{"compound": "TaC", "space_group": "Fm-3m", "system": "γ-line for a rigid shift of 1/2[1-10] on the (110) plane", "method": "r2SCAN", "remark": "not checked against measurements", "unstable stacking-fault energy, relaxed only along the normal [mJ/m²]": 1594, "fractional slip displacement at the energy maximum, relaxed only along the plane normal": 0.5, "ideal shear strength (atoms relaxed only normal to the slip plane) [GPa]": 25.85}
{"compound": "the gas-phase dissociative ionization e⁻ + SiCl3(acac) → SiCl2(acac)⁺ + Cl + 2 e⁻", "system": "acac: acetylacetonato", "method": "B2GP-PLYP-D3(BJ)//ωB97X-D3(BJ)", "remark": "not checked against measurements", "thermodynamic threshold (T = 0 K) [eV]": 8.85}